First-principles data

SnSi2 in P3m1 (in the unit cell of GeSi2) was studied in PBE, where its density of states within about 0.4 eV of the Fermi level equals 0.168 states/eV per atom.
Hf4SSe5Te2 in P3m1 was studied in PET-OMat-S (machine-learned potential) (remark: doubtful: it includes the strain energy of another functional's geometry), where its energy of formation equals -1.2 eV per atom.
NbBiSr2O6 in Amm2 was studied in r2SCAN+rVV10, where its volume equals 22 Å³ per atom.
Au6SbAsO8 in P23 (in the unit cell of Ag6SbAsO8) was studied in HSE06, where its calculated band gap equals 0.0 eV.